1. manganese germanide Mn$_{3}$Ge$_{2}$ in R$\bar{3}$m, No. 166: r2SCAN net magnetic moment μ 0.0 μ_B/atom
2. Sr2RhHfO6 in P21/c: r2SCAN net magnetic moment μ 0.1 μ_B/atom
3. Pt-Cd-In compound Pt$_{3}$Cd$_{2}$In$_{2}$ in R$\bar{3}$m, No. 166: r2SCAN net magnetic moment μ 0.0 μ_B/atom
4. Ca2Cr2O5 in Ima2: r2SCAN+U net magnetic moment μ 0.0 μ_B/atom
5. titanium tin oxide Ti$_{3}$SnO$_{8}$ in P2, No. 3: r2SCAN net magnetic moment μ 0.0 μ_B/atom
6. Hf-Zr-Zn compound HfZr$_{5}$Zn$_{4}$ in P4mm, No. 99: r2SCAN net magnetic moment μ 0.0 μ_B/atom
7. LiBa2Ir in R3m: r2SCAN+rVV10 net magnetic moment μ 0.0 μ_B/atom
8. cubic perovskite VSrO$_{3}$: r2SCAN net magnetic moment μ 0.2 μ_B/atom